unsupported 8-cation-layer (011) slab cleaved from ferroelectric o-HfO₂ (Pca21), polar axis c, with 4 H2O taken up on each face per 37 Å² cell by one-shot HSE06 on r2SCAN+rVV10 orbitals and geometries (remark: not checked against measurements; the bare film is only metastable; some molecules are loosely bound and turn easily; sensitive to the arrangement of H) → ionisation potential shift relative to the clean slab (measured from the bulk valence band maximum, averaged over the two faces) -0.12 eV